According to mBJ, Se at the S position (3-fold site) in silver gold sulfide (AgAuS2) [P21/c] (with 12.5% selenium) (remark: doubtful: the k-points may have missed a band edge, or a crossing of bands) has a calculated gap between the highest occupied and lowest unoccupied levels of 0.674 eV.

At the LDA level, BaPt2P3 [P21/c] shows a calculated gap between the highest occupied and lowest unoccupied levels of 0.062 eV.

At the r2SCAN+SOC level, a neutral In-on-Sr antisite (5-fold site) in Ba2Sr3In5Sn [P-6m2] (33-atom cell, from the pure elements) (remark: doubtful: it includes the strain energy of another functional's geometry) shows a formation enthalpy of 1.47 eV.

At the r2SCAN+SOC level, Sn substituting for In (site 4 of 4) in In7As5Sb2 [I-4m2] (1 in 14) (remark: doubtful: it includes the strain energy of another functional's geometry) shows a substitutional energy of 1.15 eV.

According to r²SCAN, MnAg3S4 [I-42m] has a net magnetic moment μ of 0.25 μB per atom.

According to DSH, Ga at the Al position in calcium aluminum phosphide (Ca3Al2P4) [C2/c] (site fraction 1/8) has a calculated largest energy gap near the Fermi level of 2.145 eV and a calculated gap between the highest occupied and lowest unoccupied levels of 2.145 eV.

According to r²SCAN, the (001) facet of zinc selenide (ZnSe) [P42/mnm] (12.0 Å thick film) has an average distance from each atom to its closest neighbor of 2.391 angstrom, a z_max − z_min of the slab's atomic positions of 10.38 angstrom and a separation of the closest pair of atoms of 2.357 angstrom.

In the lab, Sn2S3 (Pnma) shows an ionisation energy of 4.66 eV (single crystal, 300 K, XPS). At the r2SCAN+rVV10 level, a nanosheet of tin sulfide (Sn2S3) [P21/m] (1 monolayer) shows a VBM depth below vacuum of 5.89 eV.